Computed values

Q: What does PET-MAD-S 1.6+D3(BJ) (machine-learned potential) give for ZnLi2SiS2Te2 (C2)?
A: The bulk modulus is 41 GPa.

Q: What does HSE give for BiAuRb2Cs3Sb (R3m)?
A: The bulk modulus is 14 GPa.

Q: What does PET-OMAD-S+D3(BJ) (machine-learned potential) give for ZnCd2S2Te (P3m1)?
A: The bulk modulus is 58 GPa.

Q: What does rVV10 give for hafnium zirconium tin sulfide (Hf2ZrSnS8) (C2/m)?
A: The bulk modulus is 37 GPa.

Task: estimate the WC result for tetragonal WBaO4.
Answer: bulk modulus 64 GPa
In experiments on it, the bulk modulus is 57 GPa.

Q: What does PET-OMat-S (machine-learned potential) give for Ni2Hf3Si3Ge (Cm)?
A: The bulk modulus is 160 GPa.

Q: What does GGA-PBEsol give for the Sr-Ni-Cu compound SrNiCu2 (R3m)?
A: The bulk modulus is 69 GPa.

Task: estimate the PET-OMat-S (machine-learned potential) result for the Mg-Bi compound Mg8Bi (I4/mmm).
Answer: bulk modulus 40 GPa

Task: estimate the SevenNet-0+D3(BJ) (machine-learned potential) result for Na5HCl3F (Cm).
Answer: bulk modulus 27 GPa

Task: estimate the PET-MAD-S 1.6 (machine-learned potential) result for FrLiHgSe2 (I-4m2).
Answer: bulk modulus 25 GPa

Task: estimate the GGA-PBEsol result for the Nb-V-Rh-In compound NbV3Rh4In2 (Amm2).
Answer: bulk modulus 189 GPa

Task: estimate the GFN1-xTB (tight binding) result for Ga5AlP5Sb (Pmm2).
Answer: bulk modulus 69 GPa

Task: estimate the PET-MAD-S 1.6+D3(BJ) (machine-learned potential) result for In2TeS4 (C2/m).
Answer: bulk modulus 22 GPa

Q: What does GGA-PBEsol give for SrCa2ZnO4 (Cmcm)?
A: The bulk modulus is 106 GPa.

Task: estimate the GGA-PBEsol result for the Ca-Zn-Al compound CaZn2Al2 (I4/mmm) (remark: doubtful: it relaxed to a cell whose proportions differ from the given one's by over 8%).
Answer: bulk modulus 69 GPa

Task: estimate the rVV10 result for hafnium selenide (HfSe3) (P21/m).
Answer: bulk modulus 36 GPa

Q: What does PET-OMat-S (machine-learned potential) give for the Ca-La-Pd-Ag compound CaLaPdAg (Pm)?
A: The bulk modulus is 47 GPa.

Task: estimate the GGA-PBEsol result for lanthanum gold sulfide (LaAuS2) (C2/m).
Answer: bulk modulus 40 GPa

Task: estimate the GGA-PBEsol result for potassium calcium bismuth iodide (KCaBiI6) (P312).
Answer: bulk modulus 10 GPa

Q: What does PET-OMat-S (machine-learned potential) give for CuFe3Sb4Te4 (Pm) (remark: not the ground state)?
A: The bulk modulus is 37 GPa.

Task: estimate the PET-OMat-S (machine-learned potential) result for V3SiGe5 (C2).
Answer: bulk modulus 139 GPa

Q: What does GGA-PBEsol give for barium aluminum tin arsenide (Ba2AlSnAs) (P21/m)?
A: The bulk modulus is 28 GPa.

Task: estimate the SevenNet-0 (machine-learned potential) result for Cr2W4NbZrN4 (I4mm).
Answer: bulk modulus 317 GPa

Task: estimate the EAM (force field) result for the Ti-Ag-Cu-Al compound TiAgCuAl (P4mm).
Answer: bulk modulus 102 GPa